We ran r2SCAN+D3(BJ) on the (100) facet of Ag2HgGeSe4 in I-42m (14.7 Å thick film) and found that its ionization potential is 6.05 eV.